DFT results

When hexagonal Gd2O3 (No. 164) is calculated with r2SCAN, the electron mass (in the ab plane) is 2.4 m_e and the electron mass (along c) is 2.3 m_e. We ran r2SCAN on Co5Al (No. 65) and found that its bulk modulus is 187 GPa.